{"formula": "amorphous InGaZnO4 of low density (4.75 g/cm³)", "case": "Ga atom (bonded to 4 O; 3.48 Å from the defect) at an O vacancy holding one H (charge -1; as H on metal; the missing O was bonded to 1 In, 2 Ga and 1 Zn; nearest metals Ga at 1.9 Å, Ga at 2.2 Å, In at 2.3 Å, Ga at 2.9 Å and Zn at 3.0 Å)", "xc": "LAK on r2SCAN geometries", "remark": "such values missed their lab check; a learned potential made the glass; metals trap two of the electrons, and in HSE06 such forms are almost never as stable as charge +1; the sign means little, as η is near 1", "⁷¹Ga quadrupole coupling constant (C_Q) [MHz]": 11.8}
{"formula": "Ga2O3 in the amorphous phase", "case": "Ga atom (bonded to 4 O; to 5 O without the defect; 2.11 Å from the defect) at an O vacancy holding one H (charge +1; as H on metal; the missing O was bonded to 3 Ga; nearest metals Ga at 1.7 Å, Ga at 1.9 Å, Ga at 2.1 Å, Ga at 3.3 Å and Ga at 3.4 Å)", "xc": "HSE06 on r2SCAN geometries", "remark": "such values missed their lab check; a learned potential made the glass", "⁷¹Ga quadrupole coupling constant (C_Q) [MHz]": -28.8}
{"formula": "a-InGaZnO (In:Ga:Zn = 2:1:2)", "case": "Ga atom (bonded to 5 O at 1.91 to 2.09 Å), sample 1, generated by quenching, no defect introduced", "xc": "HSE06 on r2SCAN geometries", "remark": "such values missed their lab check; a learned potential made the glass", "⁷¹Ga quadrupole coupling constant (C_Q) [MHz]": -16.2}
{"formula": "a-GaZnO (Ga:Zn = 2:1)", "case": "Ga atom (bonded to 4 O; 3.02 Å from the defect) at an O vacancy (charge +2; the missing O was bonded to 2 Ga and 1 Zn; nearest metals Zn at 2.6 Å, Ga at 2.9 Å, Ga at 3.0 Å, Ga at 3.1 Å and Ga at 3.2 Å)", "xc": "LAK on r2SCAN geometries", "remark": "such values missed their lab check; a learned potential made the glass", "⁷¹Ga quadrupole coupling constant (C_Q) [MHz]": 22.7}